First-principles data

crystal & space group & system & method & remark & highest-frequency Γ mode without LO–TO splitting [1/cm] \\
\hline
TaPt & P4/nmm & - & r2SCAN & without LO-TO splitting & 182 \\
TiNiCuSi2 & I-4m2 & - & HSE06 & without LO-TO splitting & 574 \\
Mg3HgS2Se2 & R3m & on the lattice of Cd3HgS2Se2 & r2SCAN & without LO-TO splitting & 339 \\
Hg$_4$S$_2$SeTe & Amm2 & - & PBEsol & without LO-TO splitting & 249 \\